{"formula": "cesium potassium indium bromide (CsK2InBr4)", "sg": "I4/mmm", "xc": "r2SCAN", "remark": "doubtful: the cell and its end members may not have kept one structure", "energy of mixing from K3InBr4 and Cs3InBr4 in the I4/mmm structure [meV/atom]": 20.79}
{"formula": "cesium potassium indium bromide (Cs2KInBr4)", "sg": "I4/mmm", "xc": "r2SCAN", "remark": "doubtful: the cell and its end members may not have kept one structure", "energy of mixing from K3InBr4 and Cs3InBr4 in the I4/mmm structure [meV/atom]": 27.95}